Simulation summary

When dissociation of adsorbed RhCl(CO)2 into adsorbed Rh(CO)2 and an adsorbed Cl atom on Si-terminated MnP-type RhSi(011) (axes b < a < c) is calculated with rev-vdW-DF2 (remark: it probably has a faster way to split), the Rh-Cl distance in the transition state (breaking bond) is 3.19 Å, the magnitude of the transition state's imaginary frequency (rigid slab) is 32 cm-1, the net Bader charge on the adsorbate in the transition state is -1.21 e and the zero-point correction to the forward barrier is -0.01 eV.
When the bond-breaking step RhCl(PF3)2* → Rh(PF3)2* + chlorine adatom on rhodium (111) with a preadsorbed NH density of 5.7 nm⁻² (supercell area of 1.57 nm²) is calculated with rev-vdW-DF2, the Rh-Cl distance in the transition state (breaking bond) is 2.98 Å, the magnitude of the transition state's imaginary frequency (rigid slab) is 85 cm-1, the net Bader charge on the adsorbate in the transition state is -0.68 e and the zero-point correction to the forward barrier is -0.01 eV.